Calculated properties

[DFT (PBE)] Au3Ga3Bi2 (Pmm2): DOS near EF (about ±0.2 eV) = 0.438 states/eV per atom